Calculated properties

perovskite CsCdF3, ε_biax = +2% in the (111) plane; PBEsol (remark: doubtful); orientationally averaged effective hole mass (harmonic average): 1.040 m_e
MgSn5O6 (P4mm), ε_biax = +1.5% in the (001) plane; PBE+D3(BJ); orientationally averaged effective hole mass (harmonic average): 1.476 m_e; strain energy: 3.745 meV atom⁻¹; avg. in-plane stress (+ = tension): 2.383 GPa
Cs2NaLaCl6 (P4/mmm), at 4 GPa; r2SCAN (remark: doubtful); orientationally averaged effective hole mass (harmonic average): 3.889 m_e
pyrite-type ZnSe2 (Pa-3), -1% uniaxial strain along [110]; PBEsol; orientationally averaged effective hole mass (harmonic average): 0.342 m_e; strain energy: 0.565 meV atom⁻¹; uniaxial stress σ (positive in tension): -0.883 GPa
TiWO5 (Pm), +1% biaxial strain in the (001) plane; r2SCAN; orientationally averaged effective hole mass (harmonic average): 2.008 m_e; strain energy: 3.295 meV atom⁻¹; avg. in-plane stress (+ = tension): 4.776 GPa
scheelite-type SrWO4; SCAN; orientationally averaged effective hole mass (harmonic average): 2.475 m_e
SnC (P3m1); TASK; orientationally averaged effective hole mass (harmonic average): 0.213 m_e
HfSiC2 (P3m1), -0.5% biaxial strain in the (11-20) plane; PBE+SOC (remark: doubtful); orientationally averaged effective hole mass (harmonic average): 0.835 m_e
Pb2SnTiO6 (Fm-3m); PBE (remark: doubtful); orientationally averaged effective hole mass (harmonic average): 0.833 m_e
YScIn2N4 (Cm); PBEsol; orientationally averaged effective hole mass (harmonic average): 0.555 m_e
GeSi5N8 (I-4), ε_biax = +3% in the (100) plane; PBEsol (remark: doubtful); orientationally averaged effective hole mass (harmonic average): 1.333 m_e
Pb2HfSnO6 (P4/mmm); PBE; orientationally averaged effective hole mass (harmonic average): 1.721 m_e
Sb2SeTe2, atomically thin sheet; PBE; orientationally averaged effective hole mass (harmonic average): 0.403 m_e
BaSrTi2O6 (Fm-3m), uniaxial strain ε = -1.5% along [111]; PBEsol; orientationally averaged effective hole mass (harmonic average): 1.139 m_e; strain energy: 2.613 meV atom⁻¹; uniaxial stress σ (positive in tension): -4.567 GPa
Ge2N2O (Cmc21), +2% biaxial strain in the (001) plane; mBJ (remark: doubtful); orientationally averaged effective hole mass (harmonic average): 2.843 m_e
CsPt2Se3 (R-3m); PBEsol; orientationally averaged effective hole mass (harmonic average): 1.053 m_e
ScBa2NbO6 (Amm2); r2SCAN; orientationally averaged effective hole mass (harmonic average): 1.652 m_e
WMoO6 (Pmma), -2% biaxial strain in the (100) plane; PBE (remark: doubtful: the gap is so narrow that the bands may be inverted); orientationally averaged effective hole mass (harmonic average): 1.652 m_e
W2SSe3, atomically thin sheet, +1.6% in-plane uniaxial strain perpendicular to the shortest lattice vector, other dimensions fixed; r2SCAN; orientationally averaged effective hole mass (harmonic average): 0.408 m_e; strain energy: 3.130 meV atom⁻¹; 2D uniaxial stress σ (positive in tension): 2.045 N/m
LiNbO3 (C2/m), uniaxial strain ε = -0.8% along [100]; PBE; orientationally averaged effective hole mass (harmonic average): 1.471 m_e
Sr2ZrSnO6 (P4/m), -1% biaxial strain in the (001) plane; AM05; orientationally averaged effective hole mass (harmonic average): 1.112 m_e
Cd5S4Se (R3m), -1.6% biaxial strain in the (10-10) plane; PBEsol (remark: doubtful: the differences between the cells may be largely numerical noise or rounding); orientationally averaged effective hole mass (harmonic average): 0.284 m_e
Ga2Al3P2As3 (Imm2), ε_biax = -1% in the (100) plane; PBE; orientationally averaged effective hole mass (harmonic average): 0.339 m_e; strain energy: 2.231 meV atom⁻¹; avg. in-plane stress (+ = tension): -1.556 GPa
LiAg3I4 (C2/m); PBE; orientationally averaged effective hole mass (harmonic average): 0.539 m_e; polycrystalline shear modulus in the Voigt-Reuss-Hill approximation: 11.85 GPa; modulus of elasticity (Hill average): 31.52 GPa